DFT results

* Ca₃Hg₄Po (No. 164): r²SCAN intermediate-to-minimum plasma frequency ratio 12.8